Task: estimate the r²SCAN result for an In atom (with a share of the trapped electrons; neighbours O at 2.13, 2.14, 2.35 and 2.55 Å; nearest metal In at 2.91 Å; 5.1 Å from the defect) at an O vacancy holding one H (charge -1; as H on metal; the missing O was bonded to 4 In; nearest metals In at 2.2 Å, In at 2.2 Å, In at 2.2 Å, In at 2.3 Å and In at 3.6 Å) in amorphous In-Ga-Zn oxide (In:Ga:Zn = 10:1:1) (remark: such values missed their lab check, which had only other elements; a learned potential made the glass; it may ionize in a larger cell; metals trap two of the electrons, and in HSE06 such forms are almost never as stable as charge +1).
Answer: quadrupole coupling constant C_Q of ¹¹⁵In 361 MHz and EFG asymmetry parameter η 0.83

Q: What does DD-RSH-CAM give for O at an interstitial site (O_{i}) in h-boron nitride (remark: a lower state may be missing; this method missed its lab check)?
A: The (0/-) acceptor level above the valence band is 3.32 eV, the (0/-) acceptor level below the conduction band is 3.41 eV, the (-/2-) double acceptor level above the valence band is 3.68 eV and the (-/2-) double acceptor level below the conduction band is 3.05 eV.

Task: estimate the HSE06 on r2SCAN geometries result for an O atom (bonded to 1 Ga and 2 Zn; 3.87 Å from the defect) at interstitial H (charge -1; as a hydroxyl; nearest metals Zn at 2.3 Å, Zn at 2.4 Å, Ga at 2.6 Å, Ga at 2.6 Å and Ga at 2.9 Å) in amorphous Ga-Zn-O with Ga:Zn = 1:2 (remark: such values missed their lab check; a learned potential made the glass; metals trap two of the electrons, and in HSE06 such forms are almost never as stable as charge +1).
Answer: ¹⁷O quadrupole coupling C_Q (eQV_zz/h) 5.50 MHz

Q: What does r2SCAN+SOC + Boltzmann transport with a constant mean free path give for Ga1 Mg2 [#190] (r2SCAN-relaxed structure) (remark: the same calculation in r2SCAN missed its lab check)?
A: The apparent carrier concentration from the magnitude of the mean Hall coefficient at 295 K is 7.79 ×10²² cm⁻³ and the Hall mobility per nanometre of carrier mean free path (T = 295 K) is 0.389 cm²/Vs.

Q: What does HSE06 (partly with r2SCAN force constants) + T-matrix and Boltzmann transport give for a H-on-P substitution (H_{P}) in zincblende aluminum phosphide (charge state +2, off-center H, free-carrier scattering neglected, defect concentration 1×10²⁰ cm⁻³) (remark: the same calculation in r2SCAN missed its lab check on dopants that give free carriers)?
A: The average defect scattering rate of 1 THz phonons from mass contrast alone is 0.039 ns⁻¹, the average defect scattering rate of 1.5 THz phonons from mass contrast alone is 0.20 ns⁻¹, the average defect scattering rate of 2 THz phonons from mass contrast alone is 0.65 ns⁻¹, the average defect scattering rate of 3 THz phonons from mass contrast alone is 3.7 ns⁻¹, the average defect scattering rate of 4 THz phonons from mass contrast alone is 15 ns⁻¹ and the average defect scattering rate of 6 THz phonons from mass contrast alone is 59 ns⁻¹.

Task: estimate the r2SCAN molecular dynamics result for one impact of a neutral 14.3 eV Xe atom on clean Pt(111) surface (target at 0 K, bombarded at 45° to the normal, line of incidence 1.08 and 1.87 Å from two Pt atoms in the top surface plane, depth zero at the highest host atom, negative on the vacuum side) (remark: one trajectory, not a mean).
Answer: kinetic energy of the target slab 315.3 fs into the simulation 2.42 eV

Q: What does transition-state theory on rev-vdW-DF2//r2SCAN+rVV10 give for HfCl4 adsorbed on a full inhibitor layer of 1,3-dimethylimidazol-2-ylidene (bound by IMe → C5H7N2* + ½ H2; 3.8 per nm²) on clean Ru(0001) surface (1.57 nm² supercell) (remark: not checked against measurements; with estimated vibrations)?
A: The decadic logarithm of the molecular desorption rate constant in s⁻¹ at 150 °C is 12.3.

Task: estimate the RPBE//rev-vdW-DF2 result for *IrF6 + *Si → *IrF5 + *SiF on Ir(111).
Answer: transition-state energy relative to the separately adsorbed reactants 0.75 eV